DFT results

When the recoil ejection of F from the surface of initially bare diamond(100), with symmetric dimers (2×1), then modified (added F: 4.0 per nm²) (kick along the outward normal to the F atom, which has 1 F-C bond to the surface and is outermost, 1.01 nm² cell at 0 K) is calculated with r2SCAN molecular dynamics (remark: not checked against measurements), the estimated final outward KE of ejected F following a recoil of 5.59 eV is 0.02 eV, the estimated final outward KE of ejected F following a recoil of 5.897 eV is 0.35 eV and the estimated final outward KE of ejected F following a recoil of 7.346 eV is 1.84 eV.
We ran r2SCAN molecular dynamics on the recoil ejection of F from the surface of hydroxylated monoclinic HfO2(-111), with 2.3 terminal OH and 2.3 bridging OH per nm², then modified (OH replaced by F: 3.1 per nm²) (kick along the outward normal to the F atom, which has 2 F-Hf bonds to the surface and lies 1.11 Å below the highest atom, 1.31 nm² cell at 0 K) (remark: not checked against measurements; the fragment may still share charge with the slab where its flight was stopped) and found that its estimated final outward KE of ejected F following a recoil of 8.337 eV is 0.08 eV.